With SCAN, we obtain for Co1 Ge6 Ni1 Ru1 (P3m1) a DOS within ~0.2 eV of E_F of 0.425 states/eV per atom.